First-principles data

- rutile TiO2 with 1 Sc for Ti and 1 V for Ti in 16 formula units, lowest arrangement found, stress-free, space group Cm, the ideal rutile cell's axes a ≤ b: PBEsol on r2SCAN+rVV10 geometries (remark: not checked against measurements) mean Born effective charge of Sc along a 4.10 e, mean Born effective charge of Sc along b 4.10 e, mean Born effective charge of Sc along c 5.61 e, mean Born effective charge of O along a -3.02 e, mean Born effective charge of O along b -3.02 e, mean Born effective charge of O along c -3.65 e